DFT results

[hybrid DFT (HSE06)] orthorhombic EuBaLiO3 (space group Cmcm, no. 63): theoretical band gap = 3.34 eV
[DFT (r2SCAN)] hexagonal Ni13Nd3B2 (space group P6/mmm, no. 191): electrons per atom (filled shells, Nd 5d) = 2.5, band centre from the Fermi level (filled shells, Nd 5d) = -2.94 eV, electrons per atom (filled shells, Ni 3d) = 8.8, band centre from the Fermi level (filled shells, Ni 3d) = -2.02 eV, electrons per atom (filled shells, B 2p) = 2.6, band centre from the Fermi level (filled shells, B 2p) = -4.32 eV
[DFT (r2SCAN)] monoclinic Mo2Sc2Ge2C (space group C2/m, no. 12): interband ε2 (0.5 eV) = 45, interband ε2 (0.75 eV) = 31, interband ε2 (1 eV) = 27, interband ε2 (1.25 eV) = 24, interband ε2 (1.5 eV) = 21, interband ε2 (2 eV) = 19
[DFT (r2SCAN)] Ba3Al2Si3 (space group Cmcm): volume = 28.3 Å³/atom